Calculated properties

Q: What does r2SCAN meta-GGA give for Mn3PaO6 (P1)?
A: The mass per unit volume is 6.70 g/cc, the energy relative to the most stable decomposition products is 90 meV/atom and the E_coh per atom is 5.89 eV/atom.